Computed values

PET-OMat-S (machine-learned potential) run on Cu3Pb (space group I4/mmm) finished: formation energy = 0.25 eV per atom
PBEsol run on Pd2NCl (space group P-6m2) finished: theoretical band gap = 0.00 eV